Relaxed structures from a DFT study of interstitial O near the interface of amorphous SiO2 on amorphous InGaZnO4

They can include metastable forms and reference structures, such as a clean host or a free molecule. Learned potentials proposed many of the starting structures, and made any amorphous part.

A periodic cell (Ga20In20O151Si35Zn20), relaxed in r2SCAN:
246
Lattice="11 0 0 0 11 0 0 0 26.3236" pbc="T T T"
Si 9.3 10.108 0.131
O 7.607 10.006 0.167
O 6.705 1.937 0.421
O 9.745 0.579 0.473
O 1.493 7.525 0.512
Zn 8.826 2.181 0.64
O 4.611 3.78 0.557
Zn 0.402 5.812 0.616
Ga 6.277 0.2 0.736
O 2.136 2.544 0.721
O 2.133 10.492 0.807
In 5.361 5.841 0.912
O 9.487 6.084 0.975
O 6.541 7.551 1.202
O 9.95 9.06 1.215
In 8.545 7.606 1.898
Ga 0.881 8.71 1.937
Zn 2.979 3.901 1.98
In 1.901 1.029 2.2
O 9.023 3.266 2.214
O 1.035 4.754 2.206
O 6.051 10.785 2.488
O 4.293 5.414 2.678
Zn 4.633 9.363 2.721
O 2.705 8.457 2.83
Ga 10.677 3.621 2.884
O 10.951 7.469 3.103
O 0.736 10.252 3.131
O 5.99 2.848 3.165
O 0.434 2.018 3.322
O 3.519 10.928 3.33
O 3.126 2.543 3.439
Zn 7.849 2.5 3.507
O 8.14 8.545 3.703
Ga 5.548 4.519 3.782
Zn 3.652 6.996 3.752
O 7.013 5.631 3.927
Zn 0.789 5.907 3.935
Zn 7.403 10.295 3.871
In 5.036 1.205 4.012
Ga 2.248 9.846 4.149
O 8.555 0.828 4.236
O 5.127 8.212 4.277
O 10.356 4.526 4.525
In 10.641 0.606 4.655
In 9.947 8.169 4.8
O 2.419 6.129 4.94
Zn 6.823 7.396 4.901
Ga 2.56 2.208 5.176
O 6.161 10.884 5.283
O 1.753 0.557 5.389
In 8.391 4.934 5.4
O 4.768 4.577 5.452
O 7.292 3.135 5.574
O 2.643 9.005 5.704
O 10.575 9.834 5.762
O 4.264 1.89 5.918
O 8.595 6.95 5.877
Zn 5.034 9.307 5.977
O 0.195 6.992 6.105
O 10.115 1.849 6.315
O 1.868 3.555 6.274
Zn 10.872 3.643 6.343
Ga 3.158 4.971 6.287
In 7.931 1.225 6.367
Ga 1.898 7.52 6.517
Ga 5.632 3.488 6.731
O 6.221 7.925 6.943
In 1.998 10.476 7.25
O 9.453 4.758 7.3
O 3.022 6.379 7.442
Ga 10.012 6.609 7.514
O 8.174 10.482 7.47
O 6.14 1.813 7.614
O 6.605 4.888 7.649
Zn 10.045 9.813 7.639
O 4.25 10.127 7.575
Ga 4.513 0.947 7.67
O 4.009 3.892 7.907
Ga 7.527 8.806 7.889
O 2.75 1.25 8.191
O 1.581 8.605 8.18
Zn 10.369 1.643 8.35
O 9.229 8.109 8.297
Zn 5.673 6.575 8.352
O 8.497 2.201 8.451
Ga 2.405 3.017 8.46
O 0.324 10.979 8.466
Ga 7.97 4.008 8.604
O 0.568 3.232 8.749
O 0.371 6.136 8.78
Ga 6.829 1.444 9.409
In 2.298 6.938 9.399
O 4.368 7.595 9.471
O 6.858 9.064 9.602
O 5.041 0.688 9.689
Ga 10.789 4.655 9.666
In 4.775 9.579 9.742
Zn 4.849 4.079 9.841
O 6.633 3.275 9.927
O 8.955 4.87 9.934
Zn 0.943 9.626 9.98
O 3.142 3.009 10.254
O 6.297 6.067 10.415
O 3.489 5.531 10.585
O 2.86 10.096 10.74
O 7.684 0.674 10.848
In 8.392 9.613 10.883
O 10.341 10.312 10.867
In 3.158 1.103 10.995
O 1.405 7.978 11.083
Ga 7.941 5.822 11.219
O 0.553 4.95 11.327
Ga 4.795 6.698 11.301
O 9.785 2.491 11.418
Zn 2.378 4.238 11.546
O 8.988 7.272 11.654
Ga 10.605 0.878 11.84
In 7.751 2.637 11.807
O 1.297 1.59 11.987
O 4.805 8.477 11.981
In 0.158 6.887 12.348
O 5.718 2.494 12.36
Zn 10.578 3.82 12.608
O 7.624 4.62 12.585
In 2.73 8.899 12.703
O 7.624 9.456 12.815
O 3.613 1.084 13.081
O 4.587 5.702 13.082
O 9.951 0.037 13.423
O 2.206 6.842 13.384
Si 5.126 1.507 13.541
O 2.48 4.142 13.479
Zn 8.541 7.86 13.544
Ga 5.823 9.155 13.459
O 5.959 0.109 13.623
O 10.244 5.484 13.645
Zn 7.937 0.195 13.719
O 10.423 8.365 13.703
O 1.393 10.121 13.723
In 5.971 4.192 13.895
Si 3.135 5.606 13.903
In 1.919 2.015 14.032
O 8.235 2.097 14.005
O 10.877 2.678 14.134
Si 10.865 9.861 14.142
O 6.688 7.708 14.372
O 4.179 9.105 14.437
O 5.108 2.497 14.794
Si 9.488 2.538 14.97
Si 9.781 5.445 15.195
O 8.669 6.625 15.436
O 6.37 5.266 15.539
O 3.42 5.638 15.498
O 9.13 4.013 15.553
Si 7.016 6.699 15.619
O 10.425 10.01 15.716
O 1.98 1.944 16.042
Si 4.164 9.623 15.982
O 0.064 5.725 16.122
O 9.743 1.524 16.192
O 2.867 10.509 16.225
O 5.48 10.521 16.231
O 7.942 10.747 16.465
Si 9.541 10.993 16.645
Si 3.573 5.108 17.028
O 6.648 7.38 17.038
Si 2.544 0.859 17.063
O 4.364 3.72 17.069
O 4.23 8.439 17.064
Si 6.554 0.172 17.226
O 6.33 1.772 17.376
O 2.067 4.948 17.643
Si 0.598 5.631 17.629
O 3.836 1.341 17.927
Si 4.965 2.499 17.913
Si 5.259 7.491 17.873
O 4.441 6.105 17.98
O 1.514 0.344 18.203
O 0.728 7.148 18.194
O 9.932 10.755 18.193
O 10.497 4.88 18.567
O 10.876 2.136 18.73
O 6.498 10.537 18.715
Si 0.131 0.525 18.959
O 5.725 8.098 19.316
O 9.566 2.475 19.354
O 5.296 3.061 19.41
O 2.697 8.244 19.592
Si 1.279 7.473 19.663
Si 10.163 3.937 19.83
Si 5.917 9.618 19.901
O 3.014 3.852 20.441
O 4.427 10.035 20.405
O 0.236 0.062 20.492
O 1.522 6.097 20.464
O 0.248 8.424 20.475
O 0.472 3.732 20.735
Si 4.611 3.808 20.657
O 8.999 4.5 20.833
O 5.082 5.357 20.848
Si 3.382 8.915 20.902
Si 1.749 4.625 21.066
O 6.816 9.771 21.231
Si 0.628 9.746 21.348
O 2.206 9.666 21.723
O 4.057 7.717 21.782
O 4.924 3.007 22.027
Si 4.968 6.411 22.07
Si 8.761 4.086 22.381
O 6.478 6.887 22.372
O 7.494 3.112 22.537
O 1.913 4.807 22.657
O 10.832 9.774 22.729
O 6.104 0.848 22.833
Si 6.785 10.378 22.756
O 8.858 8.051 22.912
Si 6.084 2.445 22.991
O 10.102 3.481 23.04
O 8.355 10.631 23.122
O 8.478 5.449 23.277
Si 7.763 6.946 23.311
O 4.357 5.603 23.364
Si 9.437 9.485 23.447
O 6.103 9.359 23.788
Si 2.887 5.115 23.893
O 5.745 2.877 24.521
Si 10.541 3.458 24.609
O 2.316 6.402 24.711
O 0.712 2.365 24.814
O 2.921 3.746 24.776
O 7.445 7.017 24.903
O 9.72 9.457 25.028
O 2.982 0.974 25.103
O 2.806 9.132 25.069
O 10.893 4.939 25.21
Si 2.222 2.409 25.425
O 9.112 3.183 25.363
In 8.664 5.298 25.619
Si 2.698 7.623 25.708
In 6.092 8.537 25.655
Si 3.146 10.528 25.875
Si 5.919 3.239 26.089
O 4.247 7.323 26.197
O 6.836 4.59 26.299
O 4.764 10.352 26.319

A periodic cell (Ga20In20O151Si35Zn20), relaxed in r2SCAN:
246
Lattice="11 0 0 0 11 0 0 0 26.3236" pbc="T T T"
O 7.649 10.075 0.132
Si 9.347 10.151 0.109
O 4.754 10.361 0.058
O 6.963 4.65 0.318
O 9.792 0.638 0.379
O 6.686 1.993 0.362
O 1.561 7.54 0.528
Zn 8.842 2.215 0.592
O 4.626 3.919 0.604
Zn 0.471 5.85 0.612
Ga 6.285 0.248 0.695
O 2.2 2.548 0.736
O 2.104 10.475 0.812
In 5.423 5.948 1.042
O 9.575 6.13 1.016
O 6.658 7.625 1.21
O 9.998 9.154 1.239
In 8.665 7.658 1.944
Ga 0.945 8.789 1.914
Zn 3.02 3.951 1.984
In 1.929 1.058 2.203
O 9.082 3.265 2.182
O 1.084 4.787 2.204
O 6.092 10.859 2.462
O 4.311 5.486 2.741
Zn 4.662 9.434 2.685
O 2.739 8.518 2.828
Ga 10.717 3.658 2.874
O 6.027 2.905 3.144
O 10.979 7.545 3.1
O 0.766 10.311 3.145
O 0.495 2.075 3.349
O 3.548 10.982 3.315
O 3.176 2.592 3.437
Zn 7.886 2.545 3.48
O 8.178 8.602 3.723
Ga 5.578 4.56 3.8
Zn 3.671 7.073 3.788
Zn 7.428 10.349 3.844
O 7.035 5.686 3.925
Zn 0.805 5.963 3.915
In 5.065 1.266 3.995
O 8.588 0.874 4.22
O 5.164 8.285 4.249
Ga 2.283 9.902 4.153
O 10.372 4.575 4.504
In 10.669 0.651 4.655
In 9.983 8.231 4.817
O 2.428 6.175 4.939
Zn 6.849 7.45 4.896
Ga 2.581 2.252 5.16
O 6.189 10.942 5.262
O 1.789 0.595 5.384
In 8.41 4.977 5.393
O 4.788 4.622 5.457
O 7.306 3.179 5.557
O 2.663 9.036 5.696
O 10.61 9.891 5.787
O 4.284 1.934 5.908
O 8.622 6.993 5.877
Zn 5.062 9.364 5.955
O 0.211 7.03 6.098
In 7.945 1.264 6.346
O 10.133 1.896 6.302
O 1.886 3.593 6.265
Zn 10.889 3.691 6.326
Ga 3.173 5.013 6.278
Ga 1.912 7.555 6.509
Ga 5.644 3.522 6.728
O 6.228 7.959 6.919
In 2.003 10.511 7.24
O 9.469 4.794 7.288
O 3.036 6.416 7.436
Ga 10.011 6.655 7.497
O 4.26 10.163 7.548
O 8.167 10.521 7.462
O 6.155 1.845 7.596
O 6.617 4.926 7.638
Ga 4.525 0.982 7.652
Zn 10.04 9.869 7.657
O 4.025 3.93 7.894
Ga 7.53 8.838 7.875
O 2.762 1.285 8.183
O 1.587 8.642 8.167
Zn 10.383 1.69 8.333
Zn 5.666 6.607 8.334
O 9.233 8.153 8.291
O 8.509 2.23 8.43
Ga 2.415 3.059 8.429
O 0.338 0.028 8.462
Ga 7.972 4.032 8.59
O 0.579 3.277 8.722
O 0.369 6.183 8.764
Ga 6.843 1.458 9.383
In 2.293 6.974 9.385
O 4.367 7.623 9.458
Ga 10.779 4.695 9.628
O 6.845 9.068 9.585
O 5.049 0.709 9.659
In 4.769 9.606 9.716
Zn 4.862 4.111 9.831
O 6.642 3.29 9.905
O 8.948 4.908 9.91
Zn 0.933 9.647 9.956
O 3.15 3.039 10.223
O 6.265 6.064 10.408
O 3.464 5.564 10.553
O 2.847 10.111 10.697
O 7.686 0.676 10.821
O 10.312 10.305 10.822
In 3.138 1.12 10.921
In 8.366 9.602 10.885
O 1.386 8.004 11.073
Ga 7.917 5.826 11.203
O 0.533 4.97 11.293
Ga 4.769 6.719 11.29
O 9.765 2.507 11.377
Zn 2.356 4.258 11.49
O 8.958 7.283 11.634
Ga 10.562 0.881 11.777
In 7.737 2.635 11.791
O 1.262 1.584 11.911
O 4.754 8.489 11.987
O 5.697 2.487 12.307
In 0.139 6.894 12.321
Zn 10.581 3.817 12.571
O 7.606 4.62 12.563
In 2.681 8.925 12.683
O 7.582 9.454 12.813
O 3.587 1.078 13.004
O 4.549 5.689 13.038
O 9.912 0.048 13.366
O 2.431 4.132 13.414
O 2.176 6.841 13.364
Si 5.089 1.504 13.486
Zn 8.513 7.872 13.519
Ga 5.747 9.171 13.468
O 5.917 0.104 13.582
O 10.247 5.479 13.61
Zn 7.896 0.181 13.718
O 10.409 8.384 13.663
O 1.36 10.172 13.719
In 5.93 4.18 13.842
In 1.883 1.985 13.944
Si 3.094 5.585 13.851
O 8.199 2.082 13.973
O 10.845 2.667 14.105
Si 10.825 9.886 14.103
O 6.599 7.685 14.3
O 4.047 9.182 14.434
O 5.077 2.492 14.739
Si 9.449 2.538 14.931
Si 9.746 5.437 15.145
O 8.631 6.63 15.329
O 3.398 5.563 15.44
O 9.069 4.015 15.489
O 6.348 5.239 15.487
Si 6.973 6.68 15.529
O 10.356 10.031 15.667
O 2.092 1.978 15.928
Si 4.012 9.659 15.999
O 0.001 5.674 16.117
O 9.7 1.551 16.183
O 5.328 10.586 16.154
O 7.862 10.772 16.334
O 2.7 10.469 16.452
Si 9.467 0.007 16.595
O 6.618 7.37 16.939
Si 3.552 5.032 16.964
O 4.194 8.419 17.006
Si 6.467 0.155 17.121
Si 2.427 0.952 17.096
O 4.362 3.663 17.066
O 6.267 1.738 17.369
O 2.058 4.882 17.59
Si 0.552 5.468 17.61
Si 5.219 7.424 17.755
Si 4.917 2.453 17.949
O 4.411 6.049 17.887
O 3.737 1.344 17.992
O 9.833 10.758 18.14
O 1.203 0.876 18.153
O 0.546 6.949 18.272
O 10.579 4.495 18.468
O 6.418 10.417 18.552
Si 10.868 0.664 19.012
O 5.699 7.942 19.213
O 10.065 2.038 19.309
O 5.311 2.991 19.437
O 2.587 8.095 19.54
Si 1.165 7.333 19.699
Si 5.875 9.47 19.721
Si 10.354 3.551 19.76
O 4.407 9.868 20.276
O 0.241 10.949 20.404
O 1.418 5.977 20.524
O 0.176 8.314 20.524
O 3.157 3.921 20.574
O 0.675 3.487 20.679
Si 4.747 3.755 20.728
O 9.152 4.141 20.699
Si 3.342 8.782 20.806
O 5.327 5.271 20.886
O 6.98 9.459 20.948
Si 1.789 4.539 21.129
Si 0.611 9.674 21.308
O 6.551 10.78 21.491
O 2.2 9.566 21.648
O 4.033 7.589 21.673
Si 5.018 6.364 22.043
O 5.061 2.917 22.086
Si 8.873 4.042 22.287
O 6.452 6.969 22.441
O 7.604 3.096 22.561
O 1.863 4.751 22.728
O 10.846 9.798 22.709
O 8.862 8.101 22.911
O 10.206 3.509 23.025
O 8.568 5.487 23.009
Si 6.805 10.664 23.126
Si 6.195 2.636 23.199
Si 7.826 6.924 23.246
O 4.345 5.548 23.294
O 8.417 10.692 23.293
Si 9.479 9.496 23.477
O 6.212 1.081 23.623
Si 2.91 5.077 23.904
O 6.126 9.431 23.871
O 5.896 3.42 24.584
Si 10.57 3.511 24.606
O 2.979 3.704 24.78
O 2.397 6.368 24.758
O 0.717 2.405 24.871
O 7.524 6.926 24.857
O 2.971 0.953 25.116
O 2.843 9.121 25.075
O 9.794 9.405 25.055
O 10.909 4.99 25.218
O 9.11 3.254 25.323
Si 2.241 2.401 25.441
In 8.696 5.331 25.696
Si 2.767 7.617 25.725
In 6.191 8.519 25.673
Si 3.151 10.514 25.895
Si 5.978 3.405 26.202
O 4.323 7.355 26.221

A periodic cell (Ga20In20O151Si35Zn20), relaxed in HSE06:
246
Lattice="11 0 0 0 11 0 0 0 26.3236" pbc="T T T"
O 6.784 4.602 0
Si 9.266 10.11 0.12
O 7.572 10.008 0.162
O 6.663 1.949 0.444
O 9.703 0.578 0.457
O 1.468 7.543 0.513
Zn 8.801 2.182 0.641
O 4.569 3.795 0.573
Ga 6.249 0.206 0.731
O 2.108 2.525 0.726
Zn 0.348 5.846 0.654
O 2.134 10.499 0.812
In 5.306 5.858 0.907
O 9.424 6.127 1.005
O 6.448 7.586 1.22
O 9.905 9.069 1.211
In 8.454 7.667 1.851
Ga 0.893 8.713 1.95
Zn 2.957 3.89 1.985
In 1.9 1.022 2.208
O 9.021 3.262 2.217
O 1.012 4.75 2.208
O 6.038 10.784 2.479
O 4.294 5.419 2.688
Zn 4.635 9.358 2.745
O 2.72 8.464 2.835
Ga 10.671 3.609 2.888
O 10.992 7.478 3.109
O 0.746 10.254 3.119
O 5.974 2.84 3.195
O 0.417 2 3.308
O 3.515 10.931 3.344
O 3.1 2.533 3.437
Zn 7.84 2.512 3.511
O 8.133 8.554 3.684
Ga 5.539 4.518 3.789
Zn 3.65 6.999 3.77
O 7.005 5.614 3.942
Zn 0.795 5.899 3.938
Zn 7.406 10.313 3.866
In 5.029 1.196 4.017
O 8.55 0.844 4.244
Ga 2.244 9.848 4.152
O 5.128 8.209 4.3
O 10.356 4.519 4.524
In 10.633 0.61 4.65
In 9.941 8.154 4.765
Zn 6.83 7.39 4.888
O 2.419 6.127 4.954
Ga 2.555 2.195 5.177
O 6.161 10.892 5.275
O 1.736 0.551 5.389
In 8.408 4.943 5.387
O 4.762 4.567 5.459
O 7.309 3.157 5.585
O 2.619 9.009 5.709
O 10.533 9.831 5.707
O 8.601 6.949 5.841
O 4.253 1.872 5.902
Zn 5.066 9.312 5.986
O 0.193 7.016 6.102
O 10.116 1.852 6.306
O 1.872 3.551 6.259
Zn 10.876 3.645 6.341
Ga 3.156 4.965 6.295
In 7.942 1.247 6.363
Ga 1.897 7.518 6.521
Ga 5.651 3.512 6.736
O 6.251 7.945 6.964
In 2.01 10.476 7.247
O 9.457 4.78 7.292
O 3.007 6.371 7.448
Ga 10.026 6.621 7.507
O 8.185 10.51 7.458
Ga 4.516 0.958 7.643
O 6.136 1.832 7.599
Zn 10.053 9.82 7.588
O 4.258 10.138 7.568
O 6.607 4.894 7.668
O 4.003 3.879 7.898
Ga 7.548 8.843 7.893
O 2.757 1.245 8.17
O 1.609 8.612 8.188
Zn 10.375 1.642 8.337
O 9.237 8.122 8.265
O 8.496 2.215 8.436
Zn 5.731 6.608 8.383
O 0.329 10.97 8.438
Ga 2.41 3.001 8.46
Ga 7.984 4.017 8.595
O 0.578 3.239 8.732
O 0.383 6.154 8.778
Ga 6.822 1.473 9.395
In 2.325 6.947 9.395
O 4.386 7.618 9.487
Ga 10.811 4.666 9.647
O 6.873 9.113 9.599
O 5.05 0.698 9.671
In 4.779 9.6 9.712
Zn 4.849 4.064 9.816
O 6.643 3.292 9.921
O 8.98 4.853 9.928
Zn 0.954 9.616 9.975
O 3.146 2.991 10.248
O 6.349 6.125 10.409
O 3.537 5.535 10.559
O 2.894 10.101 10.747
O 7.695 0.711 10.818
O 10.347 10.325 10.846
In 8.386 9.686 10.877
In 3.197 1.098 11.011
O 1.438 7.968 11.083
Ga 7.978 5.818 11.208
O 0.585 4.941 11.304
Ga 4.833 6.71 11.293
O 9.818 2.469 11.426
Zn 2.416 4.258 11.525
O 9.035 7.243 11.652
Ga 10.646 0.867 11.847
In 7.792 2.638 11.796
O 1.339 1.561 11.998
O 4.814 8.464 12.03
O 5.779 2.48 12.349
In 0.182 6.872 12.323
Zn 10.623 3.797 12.594
O 7.649 4.609 12.56
In 2.759 8.88 12.713
O 7.637 9.466 12.794
O 4.642 5.684 13.046
O 3.67 1.117 13.078
O 9.991 0.012 13.408
O 2.263 6.828 13.366
Si 5.187 1.519 13.538
O 2.534 4.144 13.458
Zn 8.574 7.875 13.506
Ga 5.837 9.163 13.491
O 5.997 0.111 13.645
O 10.282 5.459 13.611
Zn 7.973 0.188 13.746
O 10.464 8.346 13.669
O 1.429 10.086 13.738
In 6.03 4.207 13.889
Si 3.2 5.6 13.874
In 1.977 2.036 14.012
O 8.304 2.087 14.006
O 10.936 2.66 14.131
Si 10.896 9.833 14.125
O 6.757 7.749 14.404
O 4.189 9.159 14.48
O 5.195 2.52 14.777
Si 9.553 2.518 14.971
Si 9.852 5.428 15.166
O 8.751 6.61 15.416
O 6.442 5.294 15.513
O 3.536 5.63 15.454
O 9.213 3.998 15.554
Si 7.108 6.713 15.621
O 10.403 9.963 15.679
O 2.084 1.92 15.997
O 0.171 5.713 16.04
Si 4.172 9.642 16.036
O 9.807 1.49 16.187
O 5.458 10.59 16.256
O 2.842 10.444 16.407
O 7.948 10.769 16.464
Si 9.559 10.957 16.626
O 4.451 3.708 17.05
Si 3.706 5.114 16.982
Si 2.543 0.882 17.107
O 6.773 7.381 17.052
O 4.345 8.426 17.067
Si 6.566 0.182 17.246
O 6.364 1.776 17.441
Si 0.695 5.548 17.544
O 2.204 4.992 17.587
Si 4.987 2.495 17.942
O 4.58 6.087 17.938
Si 5.376 7.479 17.866
O 3.848 1.354 17.952
O 9.982 10.661 18.145
O 1.43 0.615 18.241
O 0.633 7.015 18.226
O 10.707 4.55 18.343
O 6.51 10.512 18.715
Si 0.03 0.562 18.99
O 10.352 2.012 19.023
O 5.796 8.069 19.323
O 5.254 3.056 19.444
Si 10.373 3.515 19.52
O 2.628 8.162 19.564
Si 1.213 7.385 19.672
Si 5.904 9.598 19.891
O 8.829 3.673 20.109
O 4.38 9.967 20.321
O 2.966 3.804 20.52
O 1.483 6.031 20.488
O 0.197 8.347 20.48
O 0.219 10.984 20.476
O 0.413 3.67 20.727
Si 4.57 3.782 20.694
Si 3.34 8.857 20.846
O 5.039 5.329 20.861
O 8.801 4.803 21.006
Si 1.677 4.569 21.103
O 6.757 9.795 21.238
Si 0.595 9.675 21.33
O 4.037 7.694 21.744
O 2.175 9.602 21.686
O 4.91 2.984 22.054
Si 4.915 6.383 22.075
O 6.416 6.834 22.441
Si 8.686 4.116 22.498
O 7.471 3.091 22.622
O 1.794 4.764 22.696
O 10.803 9.709 22.715
Si 6.762 10.374 22.766
O 6.08 0.836 22.892
O 8.793 8.031 22.946
Si 6.05 2.43 23.038
O 10.064 3.518 23.063
O 8.339 10.616 23.098
O 4.253 5.585 23.342
O 8.413 5.456 23.422
Si 7.69 6.955 23.384
Si 9.406 9.464 23.441
O 6.098 9.339 23.786
Si 2.795 5.11 23.899
O 5.691 2.874 24.556
Si 10.503 3.481 24.634
O 2.249 6.417 24.701
O 0.661 2.377 24.831
O 2.86 3.757 24.799
O 7.382 7.049 24.971
O 9.69 9.465 25.02
O 2.928 0.978 25.089
O 2.772 9.142 25.064
O 10.85 4.946 25.258
Si 2.173 2.408 25.433
O 9.072 3.204 25.377
In 8.621 5.301 25.676
Si 2.654 7.632 25.692
In 6.023 8.559 25.66
Si 3.116 10.539 25.863
Si 5.875 3.248 26.116
O 4.2 7.315 26.166
O 4.739 10.374 26.287

A periodic cell (Ga20In20O151Si35Zn20), relaxed in HSE06:
246
Lattice="11 0 0 0 11 0 0 0 26.3236" pbc="T T T"
O 4.757 10.384 0.001
O 7.64 10.068 0.131
Si 9.336 10.147 0.092
O 9.775 0.632 0.34
O 6.94 4.656 0.295
O 6.673 1.994 0.37
O 1.564 7.556 0.53
Zn 8.842 2.216 0.562
O 4.621 3.919 0.6
Zn 0.449 5.873 0.612
Ga 6.271 0.244 0.681
O 2.193 2.541 0.728
O 2.139 10.494 0.813
In 5.4 5.944 1.019
O 9.551 6.151 1.019
O 6.655 7.6 1.16
O 9.986 9.161 1.228
In 8.638 7.69 1.906
Ga 0.951 8.786 1.927
Zn 3.009 3.94 1.98
In 1.929 1.056 2.2
O 9.082 3.251 2.168
O 1.063 4.783 2.196
O 6.068 10.851 2.446
O 4.319 5.49 2.732
Zn 4.641 9.445 2.719
O 2.738 8.527 2.843
Ga 10.709 3.647 2.866
O 10.992 7.55 3.1
O 0.769 10.316 3.125
O 6.009 2.896 3.171
O 0.475 2.057 3.327
O 3.533 10.99 3.343
O 3.15 2.585 3.434
Zn 7.873 2.546 3.459
O 8.171 8.604 3.693
Ga 5.561 4.556 3.808
Zn 3.661 7.07 3.794
Zn 7.421 10.359 3.829
O 7.02 5.665 3.939
Zn 0.8 5.953 3.907
In 5.053 1.261 4.002
O 8.573 0.886 4.22
Ga 2.26 9.91 4.165
O 5.157 8.279 4.264
O 10.36 4.564 4.493
In 10.651 0.657 4.643
In 9.967 8.214 4.792
O 2.417 6.174 4.944
Zn 6.849 7.442 4.879
Ga 2.567 2.238 5.159
O 6.181 10.946 5.248
O 1.758 0.591 5.387
In 8.414 4.977 5.381
O 4.766 4.61 5.462
O 7.302 3.195 5.574
O 2.626 9.041 5.704
O 10.569 9.887 5.729
O 8.615 6.987 5.842
O 4.264 1.918 5.895
Zn 5.081 9.367 5.964
O 0.196 7.047 6.098
O 1.873 3.588 6.246
In 7.936 1.282 6.34
O 10.116 1.893 6.294
Zn 10.877 3.686 6.323
Ga 3.152 5.005 6.282
Ga 1.897 7.554 6.516
Ga 5.641 3.538 6.733
O 6.243 7.974 6.94
In 1.993 10.508 7.243
O 9.456 4.81 7.278
O 2.996 6.401 7.443
O 8.166 10.538 7.436
Ga 10.009 6.658 7.493
O 4.253 10.172 7.543
Ga 4.505 0.991 7.635
O 6.132 1.856 7.588
Zn 10.035 9.868 7.602
O 6.595 4.926 7.663
O 3.996 3.911 7.891
Ga 7.534 8.87 7.882
O 2.744 1.28 8.155
O 1.593 8.646 8.178
Zn 10.366 1.686 8.327
O 9.226 8.16 8.258
O 0.319 0.013 8.445
O 8.486 2.241 8.421
Ga 2.396 3.039 8.435
Zn 5.702 6.635 8.367
Ga 7.961 4.037 8.589
O 0.565 3.282 8.713
O 0.36 6.193 8.769
Ga 6.807 1.488 9.376
In 2.294 6.98 9.388
O 4.361 7.639 9.469
Ga 10.779 4.703 9.626
O 6.843 9.121 9.584
O 5.026 0.717 9.65
In 4.749 9.621 9.69
Zn 4.831 4.089 9.811
O 6.624 3.305 9.91
O 8.95 4.889 9.909
Zn 0.919 9.643 9.967
O 3.121 3.015 10.227
O 6.298 6.123 10.413
O 3.487 5.561 10.54
O 2.853 10.118 10.709
O 7.665 0.714 10.8
O 10.299 10.326 10.834
In 8.34 9.685 10.886
In 3.144 1.115 10.966
O 1.39 7.991 11.083
Ga 7.933 5.819 11.204
O 0.532 4.965 11.292
Ga 4.781 6.723 11.287
O 9.772 2.483 11.414
Zn 2.362 4.275 11.485
O 8.99 7.246 11.655
Ga 10.582 0.872 11.831
In 7.748 2.63 11.794
O 1.279 1.563 11.96
O 4.744 8.474 12.012
O 5.721 2.478 12.318
In 0.134 6.887 12.328
O 7.605 4.606 12.55
Zn 10.588 3.809 12.583
In 2.687 8.897 12.694
O 7.581 9.463 12.799
O 3.608 1.107 13.03
O 4.56 5.677 13.035
O 9.927 0.019 13.398
O 2.45 4.131 13.41
O 2.192 6.827 13.362
Si 5.117 1.509 13.502
Zn 8.518 7.877 13.503
Ga 5.752 9.17 13.473
O 5.929 0.103 13.601
O 10.273 5.463 13.628
O 10.412 8.363 13.683
O 1.369 10.118 13.733
Zn 7.906 0.168 13.777
In 5.948 4.186 13.838
Si 3.112 5.58 13.852
In 1.912 2.021 13.969
O 8.232 2.071 13.98
O 10.867 2.659 14.121
Si 10.839 9.855 14.128
O 6.635 7.712 14.326
O 4.064 9.186 14.446
O 5.12 2.505 14.743
Si 9.473 2.526 14.942
Si 9.764 5.425 15.157
O 8.649 6.614 15.335
O 3.41 5.549 15.439
O 9.095 4.002 15.502
O 6.36 5.254 15.467
Si 7.002 6.683 15.536
O 10.364 10.008 15.689
O 2.11 1.948 15.942
Si 4.037 9.654 16.009
O 0.009 5.675 16.133
O 9.725 1.534 16.188
O 5.343 10.592 16.166
O 7.875 10.782 16.344
O 2.725 10.451 16.477
Si 9.483 10.997 16.608
Si 3.564 5.03 16.965
O 6.651 7.349 16.956
O 4.235 8.409 17.002
Si 6.479 0.157 17.135
Si 2.444 0.932 17.113
O 4.362 3.657 17.075
O 6.272 1.735 17.393
O 2.071 4.895 17.589
Si 0.565 5.473 17.62
Si 5.248 7.411 17.755
O 4.431 6.044 17.878
O 3.747 1.34 18.008
Si 4.92 2.452 17.962
O 1.222 0.846 18.168
O 9.846 10.752 18.152
O 0.554 6.953 18.283
O 10.599 4.495 18.476
O 6.433 10.405 18.554
Si 10.886 0.652 19.021
O 5.715 7.932 19.214
O 10.095 2.033 19.302
O 5.306 2.998 19.445
O 2.593 8.103 19.545
Si 1.177 7.334 19.706
Si 5.891 9.457 19.718
Si 10.362 3.545 19.758
O 4.428 9.857 20.281
O 0.245 10.941 20.416
O 1.441 5.975 20.517
O 0.194 8.309 20.539
O 3.149 3.9 20.594
O 0.668 3.498 20.695
Si 4.738 3.75 20.739
O 9.141 4.112 20.678
Si 3.352 8.784 20.808
O 5.306 5.266 20.898
O 6.998 9.461 20.937
Si 1.789 4.541 21.137
Si 0.626 9.67 21.317
O 6.588 10.751 21.476
O 2.216 9.575 21.648
O 4.03 7.589 21.676
Si 5.01 6.364 22.05
O 5.062 2.907 22.087
Si 8.866 4.046 22.267
O 6.442 6.968 22.441
O 7.597 3.112 22.565
O 1.857 4.771 22.73
O 10.865 9.785 22.72
O 8.574 5.504 22.945
O 8.859 8.109 22.888
O 10.193 3.522 23.018
Si 6.832 10.661 23.11
Si 6.196 2.627 23.195
Si 7.832 6.924 23.217
O 4.334 5.558 23.303
O 8.441 10.697 23.28
Si 9.487 9.49 23.467
O 6.232 1.072 23.601
Si 2.898 5.092 23.909
O 6.16 9.43 23.86
O 5.877 3.392 24.583
Si 10.554 3.542 24.596
O 2.958 3.721 24.784
O 2.388 6.383 24.761
O 7.541 6.917 24.828
O 0.698 2.438 24.874
O 9.776 9.387 25.047
O 2.942 0.966 25.093
O 2.83 9.135 25.069
O 10.879 5.019 25.211
O 9.098 3.286 25.316
Si 2.222 2.412 25.435
In 6.195 8.512 25.646
In 8.682 5.346 25.708
Si 2.761 7.635 25.72
Si 3.151 10.533 25.875
Si 5.967 3.4 26.197
O 4.317 7.366 26.208
